Simulation summary

Crystal; Case; Functional; Remark; Result
low-density amorphous structure of InGaZnO4 at 5.53 grams per cubic centimetre; "O atom (bonded to 2 Ga and 1 Zn; 3.26 Å from the defect) at interstitial H (charge -1; as H on metal; nearest metals Ga at 1.5 Å, Ga at 2.7 Å, Ga at 2.8 Å, Ga at 3.2 Å and Zn at 3.3 Å)"; HSE06 on r2SCAN geometries; "such values missed their lab check; a learned potential made the glass; usually not the lowest form at this charge; includes a lasting rearrangement of the glass"; oxygen-17 quadrupolar coupling C_Q 6.11 MHz
CF3CO* on N-precovered Ir(111), 3.9 N nm⁻²; cell cross-section 1.03 nm^2; RPBE//rev-vdW-DF2; the same calculation in rev-vdW-DF2 missed its lab check on clean surfaces; "formation energy ΔEf with respect to gaseous H2O, CH4, HF and H2 5.37 eV; change in adsorption energy relative to the clean surface (positive = weaker binding) 0.39 eV"
clean Ge(001)-(2×1); "reaction Si2H6(g) → Si2H5* + H* (dissociative adsorption; Si2H5 goes to the Ge atom and H to the B atom) at the two atoms of one dimer (bare Ge and bare B), periodic surface cell, 2.56 nm²"; rev-vdW-DF2//r2SCAN+rVV10; not checked against measurements; "energy of adsorption before reaction, with negative values for bound states -0.41 eV; reaction energy relative to the separated reactants, product at the best site found -1.62 eV"
a-SiO2 surface, F surface density 4.1 nm⁻²; "etch step (*O)SiF3 + Cl2(g) → *OCl + SiClF3(g) (Cl2 breaking the last Si-O back bond; once the site has reacted with 2 HF), starting geometry around one Si atom: Si-F bonds of 1.56, 1.57 and 1.57 Å, Si-O bond of 1.60 Å, in a cell of 1.45 nm²"; ωB97M-V//r2SCAN+rVV10 with a CCSD(T) cluster correction; "not checked against measurements; a better way to the gas may need less; one patch of a glass that a learned potential made; one site of one small amorphous model; the surface is metastable, as it has a lower form"; ΔE_des of the gaseous product 0.29 eV
amorphous Ga-Zn-O with Ga:Zn = 1:5; "metal with a share of the trapped electrons at interstitial H (charge -1; with two electrons trapped on metals)"; LAK on r2SCAN geometries; "such values missed their lab check; a learned potential made the glass; most sites may ionize in a larger cell; most sites include a lasting rearrangement of the glass; most sites are probably less stable than at charge +1"; "magnitude of the ⁶⁷Zn quadrupole coupling constant C_Q, averaged over 42 sites where the metal is Zn 25.4 MHz; min abs(C_Q) of ⁶⁷Zn over 42 sites where the atom is Zn 5.7 MHz; 42-site maximum of the magnitude of C_Q = eQV_zz/h for Zn-67 where the atom in question is Zn 43.2 MHz; variability (1 SD) in the magnitude of the ⁶⁷Zn QCC (C_Q) across 42 Zn-occupied sites 9.7 MHz; ⁶⁷Zn NQCC magnitude abs(C_Q), averaged over the 9 sites where it is bonded to 2 O 39.4 MHz; ⁶⁷Zn NQCC magnitude abs(C_Q), averaged over the 33 sites where it is bonded to 3 O 21.5 MHz"
reaction ScCp3* → Sc(cyclo[CCHCHCHCH])Cp2* + H* on Sc/Si-terminated ScSi(010) (axes c < a < b); -; rev-vdW-DF2; this method missed its lab check; ETS relative to the gas-phase reactant -1.56 eV
amorphous In-Ga-Zn oxide (In:Ga:Zn = 3:1:1); mean spectrum of 8 random O atoms, defect-free, quenched sample 7, 1 eV broadening, energy scale calibrated to ZnO's measured peak; LAK with a full core hole on r2SCAN geometries; "not checked against measurements; a learned potential made the glass"; X-ray absorption cross section at the single peak of the oxygen K edge 0.95 Mb
Si(100)-(2×1), with one H on each dimer atom; band of the bend of SiH bonded to three Si (8 modes per cell) at the reacting site before the step Si-H* + Mo(NtBu)2(NMe2)2 → Si-Mo(NtBu)2(NMe2)* + HNMe2, 1.2 nm² cell; GGA-PBEsol; "not checked against measurements; rough, from few k-points"; IR intensity per cell summed over both in-plane directions 2300 km/mol